First-principles data

Calculations on rock salt magnesium sulphide with r2SCAN+rVV10 yield a shear modulus G of 59 GPa and a modulus of elasticity of 143 GPa.

Calculations on the (2-1-13) surface plane of Ge1 La1 O6 Sc1 Sr1 (space group R3, rhombohedral) with DFT (r2SCAN) yield an E$_{surf}$ of 1.3 J m-2.

Calculations on Fe$_2$Ga$_2$La$_3$O$_{12}$Sm (space group R32) with DFT (r2SCAN) yield a volumetric mass density of 7.09 g/cm3 and a decomposition energy ΔE$_d$ (compound minus competing phases) of 24 meV/atom.

Calculations on K2Ba2O3 (space group R-3m) with G0W0 from r2SCAN yield a quasi-particle gap from single-shot GW of 4.27 eV.

With hybrid DFT (HSE06), we obtain for AlAsBaO (space group Cmcm) a calculated band gap of 0.7 eV.

Calculations on a neutral O vacancy in TiAs2O7 (space group P21/c) (O-rich) with DFT (r2SCAN) yield an energy of formation of 1.9 eV.

With DFT (r2SCAN), we obtain for KSc2OTe2 (space group P4/mmm) a bulk modulus K of 42 GPa.

Calculations on Rb2Na4Ba6Sr3Te12 (space group P-3m1) with vdW-DF-cx yield a calculated smallest direct gap of 2.08 eV.

Calculations on a Ni$_\text{Cu}$ center in Cu$_2$SeSiTe$_2$ (space group Cmc2$_1$) with r2SCAN, against HSE06's band edges yield a donor transition level below the conduction band minimum of 0.79 eV, a deepest defect energy level (above the VBM or below the CBM, whichever is closer) of 0.23 eV, an acceptor charge transition level referenced to the VBM of 0.85 eV, a classical carrier capture barrier ΔE$_b$ of 1.35 eV and an acceptor-related photoluminescence band maximum ħω_max of 0.70 eV.

With DFT (r2SCAN), we obtain for the (001) surface plane of scheelite-type calcium molybdate (space group I4$_1$/a) an ionization potential (IP) of 7.7 eV.

With DFT (r2SCAN), we obtain for C$_2$UZr (space group P4/mmm) a largest atom-resolved magnetic moment of 0.71 μ_B, a μ_0M_s of 0.00 T, a modulus of the electron spin polarization P(E$_F$) of 0.00 % and an E(lowest non-FM order) − E(FM) of -25.3 meV per magnetic atom.

Calculations on HfI$_8$Zr (space group P2) with hybrid DFT (HSE06) yield a calculated band gap of 2.8 eV.

With DFT (r2SCAN), we obtain for Cu$_2$Se$_2$SiTe$_2$Zn (space group C2) a volumetric mass density of 5.54 g/cm3, a decomposition energy ΔE$_d$ (compound minus competing phases) of 37 meV/atom and an atomization energy per atom of 3.28 eV/atom.

Calculations on Co$_3$GeSc$_2$ (space group P6$_3$/mmc) with DFT (r2SCAN) yield a formation energy from the elements of -0.5 eV/atom.

With DFT (r2SCAN), we obtain for BaZnS2 (space group Pnma) a shear modulus G of 27 GPa and a modulus of elasticity of 70 GPa.

With BEEF-vdW, we obtain for Ga$_4$PdRh$_2$ (space group P4/mmm) a mean atomic volume of 16 Å^3/atom.

With r2SCAN+rVV10, we obtain for the (30$\bar{3}$1) surface plane of Al$_3$Ca (space group P6$_3$/mmc) a vacuum work function of 3.4 eV.

Calculations on BCTi$_2$ (space group Cmcm) with DFT (r2SCAN) yield a mean atomic volume of 11 Å^3/atom.

With hybrid DFT (HSE06), we obtain for Cm$_3$TaO$_7$ (space group Cmcm) a calculated band gap of 4.4 eV.

With DFT (r2SCAN), we obtain for Ba$_3$Ca$_2$Ge$_3$ (space group Cmcm) a formation energy from the elements of -0.6 eV/atom.

Calculations on B$_6$LiN$_4$ (space group P$\bar{3}$m1) with DFT (r2SCAN) yield a formation energy from the elements of -0.9 eV/atom.

Calculations on RbHfAsSe (space group P21/m) with DFT (r2SCAN) yield a volumetric mass density of 6.35 g/cm3 and an atomization energy per atom of 4.38 eV/atom.

With DFT (r2SCAN), we obtain for AlLa$_4$O$_{20}$Ta$_4$TiTl (space group P$\bar{1}$) a mean atomic volume of 15 Å^3/atom.

With r2SCAN+rVV10, we obtain for La$_4$Pb$_6$S$_{22}$Sr$_2$V$_5$ (space group P$\bar{1}$) a volumetric mass density of 5.50 g/cm3, a decomposition energy ΔE$_d$ (compound minus competing phases) of 3 meV/atom and an atomization energy per atom of 4.90 eV/atom.

With HSEsol, we obtain for Al$_2$SnTe (space group I$\bar{4}$2d) a net spin moment of 0.0 μB/atom.

With DFT (r2SCAN), we obtain for the (1-10) surface of CaLa3Hf2Ru2O12 (space group P1) an E$_{surf}$ of 1.4 J m-2.

Calculations on N$_5$TiW$_2$ (space group Cmcm) with DFT (r2SCAN) yield a volumetric mass density of 8.49 g/cm3, an atomization energy per atom of 6.31 eV/atom and a density of states at the Fermi energy of 0.382 per eV per atom.

Calculations on the (011) surface of InGa2S4 (space group P1) with r2SCAN+rVV10 yield an E$_{surf}$ of 0.5 J m-2.

Calculations on a neutral Ti vacancy in Ti3Ru6AlSi2 (space group C2/m) (Ti-rich) with DFT (r2SCAN) yield an energy of formation of 4.8 eV.

Calculations on Ag$_6$Cu$_{32}$K (space group P$\bar{3}$m1) with DFT (r2SCAN) yield a formation energy from the elements of 0.1 eV/atom.

Calculations on O$_4$TiW (space group P2$_1$/c) with HSEsol yield a formation energy from the elements of -2.6 eV/atom.

With r2SCAN+rVV10, we obtain for indium(III) arsenate (space group Cmcm) a calculated smallest direct gap of 2.54 eV.